First-principles data

bare monoclinic HfO2(-111), surface Hf atom (bonded to 6 O, and to N of the adsorbate; 0.9 Å below the adsorbate-free surface's top heavy atom; one of 2 alike) beside the adsorbed product of the step SiH(NMe2)3 → SiH(NMe2)2* + NMe2*, coverage 0.76 per nm²; r2SCAN+rVV10 (remark: the product may have lower forms); minimum Hf–O bond length 2.03 angstrom; Hf-O bond length (max) 2.28 angstrom; distance from surface Hf to the bonded N atom of the adsorbate 2.43 angstrom